{"formula": "hexagonal zinc thioindate", "sg": "P6_3mc", "case": "two-dimensional (2D) nanosheet, 1 layer", "xc": "rev-vdW-DF2", "energy of cleavage [J/m²]": 0.49}
{"formula": "InBiS", "sg": "C2/m", "case": "sheet, 2 layers", "xc": "r2SCAN+D3(BJ)+SOC", "energy of cleavage [J/m²]": 0.37}